With transition-state theory on CCSD(T)//PBE0-D3(BJ), we obtain for the gas-phase reaction P(OiPr)3 + NH3 → P(NH2)(OiPr)2 + iPrOH (remark: not checked against measurements; the barrier from the reactants' complex may be much higher) a log10 of the rate per molecule in s⁻¹ under 100 Pa of the co-reactant (200 °C) of -22.5, a log10 of the rate per molecule in s⁻¹ under 100 Pa of the co-reactant (300 °C) of -18.2 and a log10 of the rate per molecule in s⁻¹ under 100 Pa of the co-reactant (400 °C) of -15.2.
With transition-state theory on ωB97M-V//PBE0-D3(BJ), we obtain for the gas-phase reaction WEt6 + NH3 → WEt5(NH2) + C2H6 (remark: not checked against measurements; the barrier from the reactants' complex may be much higher) a log10 of the rate per molecule in s⁻¹ under 100 Pa of the co-reactant (200 °C) of -6.1, a log10 of the rate per molecule in s⁻¹ under 100 Pa of the co-reactant (300 °C) of -4.6 and a log10 of the rate per molecule in s⁻¹ under 100 Pa of the co-reactant (400 °C) of -3.5.
Calculations on the gas-phase reaction Ni(dmap)2 + H2 → NiH(dmap) + Hdmap (dmap: 1-dimethylamino-2-propoxo) with transition-state theory on ωB97M-V//PBE0-D3(BJ) (remark: not checked against measurements; the saddle lies below the separated products; unsure, as CCSD(T) disagrees; a ground state's spin is unsure; spin-contaminated; the products need a change of spin; oxidative addition wasn't searched) yield a log10 of the rate per molecule in s⁻¹ under 100 Pa of the co-reactant (200 °C) of -10.0, a log10 of the rate per molecule in s⁻¹ under 100 Pa of the co-reactant (300 °C) of -7.5 and a log10 of the rate per molecule in s⁻¹ under 100 Pa of the co-reactant (400 °C) of -5.7.
With transition-state theory on PBE0-D3(BJ), we obtain for the gas-phase reaction Sb(OiPr)3 + NH3 → Sb(NH2)(OiPr)2 + iPrOH (remark: not checked against measurements; the barrier from the reactants' complex may be much higher) a log10 of the rate per molecule in s⁻¹ under 100 Pa of the co-reactant (200 °C) of -3.3, a log10 of the rate per molecule in s⁻¹ under 100 Pa of the co-reactant (300 °C) of -2.3 and a log10 of the rate per molecule in s⁻¹ under 100 Pa of the co-reactant (400 °C) of -1.7.
With transition-state theory on ωB97M(2)//PBE0-D3(BJ), we obtain for the gas-phase reaction Nb(OEt)5 + SiH4 → NbH(OEt)4 + SiH3(OEt) (remark: not checked against measurements; the saddle lies below the separated products; a lower saddle may have been missed) a log10 of the rate per molecule in s⁻¹ under 100 Pa of the co-reactant (200 °C) of -1.7, a log10 of the rate per molecule in s⁻¹ under 100 Pa of the co-reactant (300 °C) of -1.1 and a log10 of the rate per molecule in s⁻¹ under 100 Pa of the co-reactant (400 °C) of -0.6.
Calculations on the gas-phase reaction YCp3 + HF → YCp2F + CpH with transition-state theory on ωB97M(2)//PBE0-D3(BJ) (remark: not checked against measurements; the reactants first form a complex; the barrier from the reactants' complex may be much higher) yield a log10 of the rate per molecule in s⁻¹ under 100 Pa of the co-reactant (200 °C) of 5.5, a log10 of the rate per molecule in s⁻¹ under 100 Pa of the co-reactant (300 °C) of 5.2 and a log10 of the rate per molecule in s⁻¹ under 100 Pa of the co-reactant (400 °C) of 4.9.
Calculations on the gas-phase reaction Hf(MeCp)2Me(OMe) + NH3 → Hf(MeCp)Me(NH2)(OMe) + MeCpH with transition-state theory on PBE0-D3(BJ) (remark: not checked against measurements; the barrier from the reactants' complex may be much higher) yield a log10 of the rate per molecule in s⁻¹ under 100 Pa of the co-reactant (200 °C) of -10.8, a log10 of the rate per molecule in s⁻¹ under 100 Pa of the co-reactant (300 °C) of -8.6 and a log10 of the rate per molecule in s⁻¹ under 100 Pa of the co-reactant (400 °C) of -6.9.
With transition-state theory on PBE0-D3(BJ), we obtain for the gas-phase reaction SiMe2(NMe2)2 + NH3 → SiMe(NH2)(NMe2)2 + CH4 (remark: not checked against measurements; the barrier from the reactants' complex may be much higher) a log10 of the rate per molecule in s⁻¹ under 100 Pa of the co-reactant (200 °C) of -21.3, a log10 of the rate per molecule in s⁻¹ under 100 Pa of the co-reactant (300 °C) of -17.2 and a log10 of the rate per molecule in s⁻¹ under 100 Pa of the co-reactant (400 °C) of -14.3.
With transition-state theory on ωB97M(2)//PBE0-D3(BJ), we obtain for the gas-phase reaction Mo(MeCp)(CO)2(NO) + H2 → MoH(CO)2(NO) + MeCpH (remark: not checked against measurements; the saddle lies below the separated products; oxidative addition wasn't searched) a log10 of the rate per molecule in s⁻¹ under 100 Pa of the co-reactant (200 °C) of -26.1, a log10 of the rate per molecule in s⁻¹ under 100 Pa of the co-reactant (300 °C) of -19.7 and a log10 of the rate per molecule in s⁻¹ under 100 Pa of the co-reactant (400 °C) of -15.2.
With transition-state theory on CCSD(T)//PBE0-D3(BJ), we obtain for the gas-phase reaction Ir(Me-amd)(CO)2 + NH3 → Ir(NH2)(CO)2 + HMe-amd (Me-amd: N,N'-dimethylacetamidinato) (remark: not checked against measurements; the saddle lies below the separated products; the reactants first form a complex; the barrier from the reactants' complex may be much higher) a log10 of the rate per molecule in s⁻¹ under 100 Pa of the co-reactant (200 °C) of -5.6, a log10 of the rate per molecule in s⁻¹ under 100 Pa of the co-reactant (300 °C) of -3.0 and a log10 of the rate per molecule in s⁻¹ under 100 Pa of the co-reactant (400 °C) of -1.2.
Calculations on the gas-phase reaction SiMe2Cl2 + HF → SiMe2FCl + HCl with transition-state theory on PBE0-D3(BJ) (remark: not checked against measurements; the barrier from the reactants' complex may be much higher) yield a log10 of the rate per molecule in s⁻¹ under 100 Pa of the co-reactant (200 °C) of -9.1, a log10 of the rate per molecule in s⁻¹ under 100 Pa of the co-reactant (300 °C) of -7.1 and a log10 of the rate per molecule in s⁻¹ under 100 Pa of the co-reactant (400 °C) of -5.6.
With transition-state theory on PBE0-D3(BJ), we obtain for the gas-phase reaction MoO2Cl2 + SiH4 → MoO2HCl + SiH3Cl (remark: not checked against measurements) a log10 of the rate per molecule in s⁻¹ under 100 Pa of the co-reactant (200 °C) of -8.1, a log10 of the rate per molecule in s⁻¹ under 100 Pa of the co-reactant (300 °C) of -6.1 and a log10 of the rate per molecule in s⁻¹ under 100 Pa of the co-reactant (400 °C) of -4.8.
With transition-state theory on ωB97M-V//PBE0-D3(BJ), we obtain for the gas-phase reaction WCl4 + NH3 → WCl3(NH2) + HCl (remark: not checked against measurements; the barrier from the reactants' complex may be much higher) a log10 of the rate per molecule in s⁻¹ under 100 Pa of the co-reactant (200 °C) of -1.7, a log10 of the rate per molecule in s⁻¹ under 100 Pa of the co-reactant (300 °C) of -0.8 and a log10 of the rate per molecule in s⁻¹ under 100 Pa of the co-reactant (400 °C) of -0.1.
With transition-state theory on CCSD(T)//PBE0-D3(BJ), we obtain for the gas-phase reaction CrO2Cl2 + HF → CrO2FCl + HCl (remark: not checked against measurements; the program warned about an electronic state; the barrier from the reactants' complex may be much higher) a log10 of the rate per molecule in s⁻¹ under 100 Pa of the co-reactant (200 °C) of -5.3, a log10 of the rate per molecule in s⁻¹ under 100 Pa of the co-reactant (300 °C) of -3.9 and a log10 of the rate per molecule in s⁻¹ under 100 Pa of the co-reactant (400 °C) of -2.9.
Calculations on the gas-phase reaction MoCp(allyl)(CO)2 + H2 → Mo(allyl)H(CO)2 + CpH with transition-state theory on ωB97M(2)//PBE0-D3(BJ) (remark: not checked against measurements; the saddle lies below the separated products; oxidative addition wasn't searched) yield a log10 of the rate per molecule in s⁻¹ under 100 Pa of the co-reactant (200 °C) of -23.9, a log10 of the rate per molecule in s⁻¹ under 100 Pa of the co-reactant (300 °C) of -18.6 and a log10 of the rate per molecule in s⁻¹ under 100 Pa of the co-reactant (400 °C) of -15.1.
Calculations on the gas-phase reaction SiCl4 + NH3 → SiCl3(NH2) + HCl with transition-state theory on ωB97M(2)//PBE0-D3(BJ) (remark: not checked against measurements; the barrier from the reactants' complex may be much higher) yield a log10 of the rate per molecule in s⁻¹ under 100 Pa of the co-reactant (200 °C) of -5.7, a log10 of the rate per molecule in s⁻¹ under 100 Pa of the co-reactant (300 °C) of -4.2 and a log10 of the rate per molecule in s⁻¹ under 100 Pa of the co-reactant (400 °C) of -3.1.
Calculations on the gas-phase reaction SiHMe3 + HF → SiMe3F + H2 with transition-state theory on PBE0-D3(BJ) (remark: not checked against measurements; the barrier from the reactants' complex may be much higher) yield a log10 of the rate per molecule in s⁻¹ under 100 Pa of the co-reactant (200 °C) of -9.1, a log10 of the rate per molecule in s⁻¹ under 100 Pa of the co-reactant (300 °C) of -6.9 and a log10 of the rate per molecule in s⁻¹ under 100 Pa of the co-reactant (400 °C) of -5.4.
Calculations on the gas-phase reaction Ga(NMe2)3 + H2O → Ga(NMe2)2(OH) + HNMe2 with transition-state theory on r²SCAN-D4//PBE0-D3(BJ) (remark: not checked against measurements; the saddle lies below the separated products; the reactants first form a complex; the barrier from the reactants' complex may be much higher) yield a log10 of the rate per molecule in s⁻¹ under 100 Pa of the co-reactant (200 °C) of 5.7, a log10 of the rate per molecule in s⁻¹ under 100 Pa of the co-reactant (300 °C) of 5.1 and a log10 of the rate per molecule in s⁻¹ under 100 Pa of the co-reactant (400 °C) of 4.8.
Calculations on the gas-phase reaction IrCl3 + NH3 → IrCl2(NH2) + HCl with transition-state theory on PBE0-D3(BJ) (remark: not checked against measurements; the products need a change of spin; the barrier from the reactants' complex may be much higher) yield a log10 of the rate per molecule in s⁻¹ under 100 Pa of the co-reactant (200 °C) of 2.1, a log10 of the rate per molecule in s⁻¹ under 100 Pa of the co-reactant (300 °C) of 2.3 and a log10 of the rate per molecule in s⁻¹ under 100 Pa of the co-reactant (400 °C) of 2.4.
With transition-state theory on r²SCAN-D4//PBE0-D3(BJ), we obtain for the gas-phase reaction Hf(NEt2)4 + NH3 → Hf(NH2)(NEt2)3 + HNEt2 (remark: not checked against measurements; the barrier from the reactants' complex may be much higher) a log10 of the rate per molecule in s⁻¹ under 100 Pa of the co-reactant (200 °C) of 0.2, a log10 of the rate per molecule in s⁻¹ under 100 Pa of the co-reactant (300 °C) of 0.5 and a log10 of the rate per molecule in s⁻¹ under 100 Pa of the co-reactant (400 °C) of 0.8.
With transition-state theory on ωB97M(2)//PBE0-D3(BJ), we obtain for the gas-phase reaction HfI4 + H2S → HfI3(SH) + HI (remark: not checked against measurements; the barrier from the reactants' complex may be much higher) a log10 of the rate per molecule in s⁻¹ under 100 Pa of the co-reactant (200 °C) of -5.2, a log10 of the rate per molecule in s⁻¹ under 100 Pa of the co-reactant (300 °C) of -3.7 and a log10 of the rate per molecule in s⁻¹ under 100 Pa of the co-reactant (400 °C) of -2.6.
Calculations on the gas-phase reaction GaMe2Cl + H2O → GaMeCl(OH) + CH4 with transition-state theory on r²SCAN-D4//PBE0-D3(BJ) (remark: not checked against measurements; the barrier from the reactants' complex may be much higher) yield a log10 of the rate per molecule in s⁻¹ under 100 Pa of the co-reactant (200 °C) of -2.2, a log10 of the rate per molecule in s⁻¹ under 100 Pa of the co-reactant (300 °C) of -1.3 and a log10 of the rate per molecule in s⁻¹ under 100 Pa of the co-reactant (400 °C) of -0.7.
Calculations on the gas-phase reaction Zn(OtBu)2 + HF → ZnF(OtBu) + tBuOH with transition-state theory on PBE0-D3(BJ) (remark: not checked against measurements; the saddle lies below the separated products; the reactants first form a complex; the barrier from the reactants' complex may be much higher; at the collision or kT/h limit) yield a log10 of the rate per molecule in s⁻¹ under 100 Pa of the co-reactant (300 °C) of 6.9.
Calculations on the gas-phase reaction Pd(dmap)2 + H2O → Pd(OH)(dmap) + Hdmap (dmap: 1-dimethylamino-2-propoxo) with transition-state theory on ωB97M(2)//PBE0-D3(BJ) (remark: not checked against measurements; the saddle lies below the separated products; the barrier from the reactants' complex may be much higher) yield a log10 of the rate per molecule in s⁻¹ under 100 Pa of the co-reactant (200 °C) of -10.1, a log10 of the rate per molecule in s⁻¹ under 100 Pa of the co-reactant (300 °C) of -6.5 and a log10 of the rate per molecule in s⁻¹ under 100 Pa of the co-reactant (400 °C) of -4.0.